DFT results

ilmenite-type ZnGeO3 (R-3), Mg substitutional on Zn (Mg_Zn), 1 in 8 | PBE | energy of substitution -2.95 eV
MoWTa (I4mm) | PBEsol | length of lattice vector a 3.176 Å | c 9.583 Å | mass per unit volume 15.83 g/cm^3 | average distance from each atom to its closest neighbor 2.732 Å | shortest interatomic distance d_min 2.714 Å
Ga2AlAs3 (Cmc21) | r2SCAN | electron effective mass 0.18 m_0
In3PAsSb(11-20) (P3m1), 6.5 Å film | PBEsol | surface energy 0.54 J/m^2
GaIn3As2Sb2 (P3m1), Pb substitutional on Ga (Pb_Ga), 1 in 4 | PBEsol (remark: doubtful) | cell spin magnetic moment 0.485 Bohr magnetons | max. atomic spin moment m_s 0.059 Bohr magnetons
Ge4S2SeTe(010) (Cm), 7.9 Å film | PBE | EA 4.14 eV
TiPtSi (Pnma) | PBEsol | volume per atom 14.5 Å³ per atom
A15 PtNb3 (Pm-3n) | r2SCAN (remark: doubtful) | electronic DOS in a window of about ±0.4 eV centered on the Fermi energy 0.972 states/eV per atom
In4S4TeSe (P1) | PBEsol (remark: doubtful: it includes the strain energy of another functional's geometry) | formation enthalpy -0.45 eV per atom
TaAl (R-3m), (10-10) surface, 5.9 Å film | PBE | average distance from each atom to its closest neighbor 2.743 Å | distance between the top and bottom atomic planes of the slab 4.550 Å | shortest interatomic distance d_min 2.732 Å
PtHfSi2 (Pmc21) | PBEsol | formation enthalpy -0.63 eV per atom
PbSe (Cmcm), free-standing 2D crystal, 3 layers | rev-vdW-DF2 | energy of cleavage 0.45 J/m^2
ZnMgO2 (Cmmm), neutral missing O atom (V_O) (site 2 of 2), 32-atom cell | PBE | average outward movement of the atoms coordinating the defect site -0.074 Å | max. displacement of host atoms 0.266 Å
Ge2N2O(110) (Cmc21), 19.7 Å film | RPBE | EA 4.31 eV
Cr2CN(0001) (P-3m1), 8.1 Å film | WC | electronic DOS in a window of about ±0.2 eV centered on the Fermi energy 0.689 states/eV per atom | max. atomic spin moment m_s 0.000 Bohr magnetons
GaAlAs2, (11-20) film, about 10 Å thick ({110} on the underlying cubic axes) | PBEsol+D3 | ionization energy 5.18 eV